First-principles data

- Mo3Si (space group Pm-3n), Cr3Si-type structure, in shear on (011) along [100], other stresses relaxed: r2SCAN meta-GGA (remark: past the first instability in r2SCAN) separation of the molybdenum–silicon neighbours most extended by the load when sheared to 28% strain 3.017 Å, separation of the molybdenum–silicon neighbours most extended by the load when sheared to 29.7% strain 3.035 Å, separation of the molybdenum–silicon neighbours most extended by the load when sheared to 31.5% strain 3.055 Å, separation of the molybdenum–silicon neighbours most extended by the load when sheared to 35% strain 3.091 Å
- interstitial H in amorphous In-Ta oxide (In:Ta = 5:1), charge -1, as a hydroxyl whose O is bonded to In at 2.14 Å, In at 2.19 Å, In at 2.19 Å, with the next O 1.4 Å from H: r2SCAN meta-GGA (remark: a learned potential made the glass; this method's wavenumbers just missed their lab check) calculated harmonic O-H stretch frequency 2266 1/cm, O–H bond length 1.038 Å, net Bader charge of H 0.63 e
- heavily doped GaP (F-43m) with 3.12% substitution of Ga by Be ([Be] = 7.7×10²⁰ cm⁻³), periodic array of neutral dopants, at the undoped r2SCAN lattice, no spin-orbit coupling: r2SCAN meta-GGA (remark: not checked against measurements) energy of the L valley above the CBM (undoped) 0.184 eV, change from undoped to doped in the band-edge-referenced energy of the L conduction valley -0.002 eV, height of the zone-center valley above the bottom of the conduction band in the pure host 0.486 eV, doping-induced shift of the Γ valley relative to the conduction band edge 0.005 eV
- Ti₂AlN (space group P6₃/mmc, #194), Os replacing N (Os_N): r2SCAN meta-GGA Os Bader charge -2.95 e, local magnetic moment on Os 0 μB, V_rel 24.5 Å3, minimum Os-Ti distance 2.22 Å, minimum Os-Al distance 2.71 Å
- GaN, Zn–Li complex (Zn_Ga–Liᵢ), charge 0: r2SCAN meta-GGA (remark: such values missed their lab check) initial-state N 1s BE shift vs. pristine bulk (one atom, 1.7 Å from defect center) -0.23 eV, N 1s binding-energy shift from the defect-free crystal in the initial-state approximation (average of 2 atoms 2.0 Å from the defect center) -0.29 eV, N 1s binding-energy shift from the defect-free crystal in the initial-state approximation (average of 2 atoms 2.9 Å from the defect center) 0.22 eV, initial-state N 1s BE shift vs. pristine bulk (one atom, 3.0 Å from defect center) -0.46 eV, initial-state N 1s BE shift vs. pristine bulk (one atom, 3.1 Å from defect center) 0.15 eV
- amorphous InZnO_x (In/Zn = 2/1), O atom (bonded to 4 In; 3.50 Å from the defect) at interstitial H (charge -1; as H on metal; nearest metals In at 1.9 Å, In at 2.0 Å, Zn at 2.5 Å, Zn at 2.8 Å and In at 3.0 Å): r2SCAN meta-GGA (remark: not checked against measurements; a learned potential made the glass; usually not the lowest form at this charge; without the cell's charged background, about 0.2 eV higher per unit of positive charge; with the core hole its sign may differ) initial-state O 1s core-level binding energy shift relative to the O average in the defect-free film 0.42 eV, initial-state O 1s core-level binding energy shift relative to the same atom in the defect-free structure -0.10 eV
- HCl* → Cl* + H* on mixed Al/Rh-terminated RhAl(110), O-precovered at 8.9 per nm², 1.01 nm² cell: harmonic transition-state theory on RPBE//rev-vdW-DF2 (remark: the saddle has no imaginary mode on a rigid slab; the surface itself rearranges; may include a further rebuilding of the surface; any barrier to entering the layer is left out) log10(sr) at 300 °C, with sr the reactive sticking coefficient without blocking by the layer -4.1
- h-BN, Be–N complex (Be_B–N_B), at the measured lattice, charge 0, spin 1/2, about Cs symmetry, nucleus: N with 3 N at 1.34 to 1.40 Å, part of the defect and with the most spin: r2SCAN on HSE06 geometries (remark: in a test radical the isotropic part was over 25% off the all-electron value) ¹⁴N Fermi contact hyperfine constant 43.8 MHz, dipolar hyperfine coupling T of ¹⁴N (A∥ = A_iso + 2T) 31.0 MHz
- H loss from Si₂H₆* to give SiH₃SiH₂* and H* on the Si-terminated (112) facet of tetragonal-phase WSi₂ already carrying 6.4 Br adatoms per nm², 1.24 nm² cell: RPBE//rev-vdW-DF2 (remark: the layer has a lower arrangement that the search missed; the saddle has no imaginary mode on a rigid slab; the surface itself rearranges; the saddle is mainly another motion than the bond's breaking) ETS − E(gas-phase reactant) 2.09 eV, ΔEa,app (covered − clean), with gas-phase reference states 1.49 eV
- bare (0001) surface of α-Al₂O₃, C atom (bonded to O and Co; C-O 1.14 Å, C-Co 1.78 Å; one of 3 alike) of intact adsorbed dicobalt hexacarbonyl tert-butylacetylene, coverage 0.73 per nm²: r2SCAN ΔSCF on r2SCAN+rVV10 geometries (remark: not checked against measurements; a bond of the surface opens) initial-state part of the C 1s shift (relative to C bonded to O and Co in gaseous CCTBA, a mean over 6 such atoms) 0.81 eV
- hexagonal La₂O₃(0001) hydroxylated to 10.0 OH/nm², reaction O-H* + O-Zr(NEtMe)3* → (O)2Zr(NEtMe)2* + HNEtMe (later ligand exchange; following O-H* + Zr(NEtMe)4 → O-Zr(NEtMe)3* + HNEtMe; the grafted Zr is bonded to one O and one OH of the surface), 1.20 nm² cell: transition-state theory on ωB97M-V//r2SCAN+rVV10 (remark: r2SCAN+rVV10 missed its lab check on barriers) log10 of the rate coefficient for crossing the barrier, in s⁻¹, at 100 °C 10.3, log10 of the rate coefficient for crossing the barrier, in s⁻¹, at 200 °C 10.8, log10 of the rate coefficient for crossing the barrier, in s⁻¹, at 300 °C 11.2, log10 of the rate coefficient for crossing the barrier, in s⁻¹, at 400 °C 11.4
- the reaction SiHCl3* → SiHCl2* + Cl* on Si-terminated PtSi(011) (axes b < a < c) precovered with 5.1 F per nm², 1.58 nm² cell: harmonic transition-state theory on rev-vdW-DF2 (remark: this method missed its lab check on clean surfaces' barriers; the surface itself rearranges; the layer rearranges into a higher form than its reference, and a lower one may exist) log10 of the reverse rate constant in s⁻¹ at 300 °C, per site at unit coverages -1.1